−1%-strained HCC–Si(NH)–S–Si–Cl dimer structure by PBE → destabilization energy from strain and crowding 1.97 eV per dimer, E_ion 4.28 eV
Ti5Nb5Ge6 in Cm by r2SCAN → density 7.30 g/cm^3, energy relative to competing phases 19 meV per atom, atomisation energy per atom 5.56 eV/atom, DOS(EF) 0.70 per eV per atom
Rh2CdTe in P4/nmm by r2SCAN → atomic volume 21.1 A^3/atom
BaMo3B3 in Pm-3n by r2SCAN → site magnetic moment (max.) 0.40 Bohr magnetons, magnetization 0.19 T, absolute value of the spin polarization at EF 34 %, energy gain of the FM state over the most stable alternative spin configuration 4 meV per magnetic atom
ThTe2 (thorium ditelluride) in P63/m by r2SCAN+rVV10 → formation enthalpy -1.39 eV/atom
H|Si1Ge1|CN at +2.5% strain with 20×10¹² electrons per cm² by r2SCAN → ΔEg (Stark) -44 meV
Ti3Ge3Sb2S in P4/nmm by r2SCAN → density 6.60 g/cm^3, energy relative to competing phases 59 meV per atom, atomisation energy per atom 4.35 eV/atom, DOS(EF) 0.30 per eV per atom
Ca2(PF6)2ClF in P-1 by PBEsol, at the excited state's structure → depth of the Ce³⁺ 5d level below the conduction band minimum 1.74 eV
Au on Pd(100), at 290 K and 0.003 ML/s by PBE hop and exchange barriers with kinetic Monte Carlo → fraction of atoms incorporated into the seed layer by exchange 0.0 %
KPt2P2 in C2/m, (11-1)-oriented surface by r2SCAN → work function 4.33 eV
Ba2CuO2Br in Pmmn, (001) surface by r2SCAN+rVV10 → E_surf 0.22 J/m^2
CuMgO2 in C2/m by r2SCAN → formation enthalpy -1.82 eV/atom
ZrIrSb in F-43m, (110)-oriented surface by r2SCAN+rVV10 → semilocal ionization energy 4.44 eV, electron affinity χ from a semilocal functional 2.75 eV
Si: the Si(001) surface with 1 Al and 3 H added, structure 6728a0 by our DFT code (PBEsol) → energy referenced to the starting point -0.20 eV
RbLuSe2 in R-3m by r2SCAN+rVV10 → density 5.98 g/cm^3, energy relative to competing phases -189 meV per atom, atomisation energy per atom 4.66 eV/atom
ZrN/HfO2/SiO2 structure (t_HfO2 = 1.8 nm, t_SiO2 = 0.7 nm) whose cap, oxygen, contact and second planes respectively contain 1 Zr, 3 vacant site(s), 4 vacant site(s) and 2 C by drift-diffusion with the PBEsol/HSE06 barrier → gate voltage at threshold 0.370 V
AcOF (actinium oxyfluoride) in R-3m by r2SCAN+rVV10 → formation enthalpy -4.18 eV/atom
TiN (10 nm) with Sc + O at the Σ5(210) GBs by PBE → E_sol(Cu) 0.601 eV, Cu migration barrier 0.691 eV, grain boundary energy per unit area 1.38 J/m^2
NpNi5 in P6/mmm by r2SCAN → theoretical energy band gap 0.00 eV
Pa3In in I4/mmm by r2SCAN+rVV10 → atomic volume 24.2 A^3/atom
germanium (dopant: gallium, concentration: 10^20.04 atoms/cm³, growth temperature: 850 °C) by VASP (PBEsol with hybrid band edges) → log10 of the p-type carrier density in 1/cm³ 20.04, acceptor transition level relative to the VBM 0.00817 eV, log10 of the compensating charge density in cm⁻³ 13.19, supersaturation expressed as a chemical potential difference -0.399 eV
HfZrTe2O8 in P21 by r2SCAN+D4 → formation enthalpy -2.46 eV/atom
Bi2ZnF8 in C2/m by r2SCAN → net magnetization 0.00 μB/atom
Sr2MnFeO6 in P4/mmm by r2SCAN+U → site magnetic moment (max.) 3.52 Bohr magnetons, magnetization 0.75 T, absolute value of the spin polarization at EF 26 %, energy gain of the FM state over the most stable alternative spin configuration 34 meV per magnetic atom
Ca19CrS20 in Aem2 by r2SCAN (remark: the magnetic order is undecided) → net magnetization 0.10 μB/atom
Ag8Ge in Cmcm by r2SCAN+rVV10 → formation enthalpy 0.05 eV/atom
1-micron-thick AlGaAs2 with 1E15/cm³ doping by VASP (mBJ) → breakdown voltage VB 41.8 V, electron impact ionization threshold 3.13 eV, electron drift velocity vn at electrical breakdown 0.521 10⁷ cm/s, field at which the hole impact ionization coefficient reaches 10⁴ cm⁻¹ 0.456 MV/cm
Cu6Ga4S9 in Cm, element: Cu, temperature: 600, vacancies: 0 by PET-MAD, by classical dynamics → Cu diffusion activation energy Ea (defect-free crystal, universal MLIP MD) 0.17 eV
MoS2: monolayer MoS2 with 3 Mo removed, structure 3be2a3 by our DFT code (PBEsol) → energy referenced to the starting point -0.29 eV
NiAs-type PtSn in P63/mmc by r2SCAN → density 12.83 g/cm^3, energy relative to competing phases -82 meV per atom, atomisation energy per atom 5.04 eV/atom, DOS(EF) 0.34 per eV per atom; vs experimental value: density = 13.18 g/cm³ (niggliite, nickeline group)
MgIrPtSi2 in P4/nmm by PBEsol → formation enthalpy -0.69 eV/atom
BaPb in Cmcm by PBE → density 6.73 g/cm^3, energy relative to competing phases -50 meV per atom, atomisation energy per atom 3.02 eV/atom, DOS(EF) 0.39 per eV per atom